DFT results

triclinic Ag2CuPO4 [P1], +1.6% uniaxial strain parallel to [001] | SevenNet-l3i5 (machine-learned potential) | volume: 13.5 Å3/atom
PbZn4Se5 [I-4m2] | DFT (r2SCAN) | volume: 25.5 Å3/atom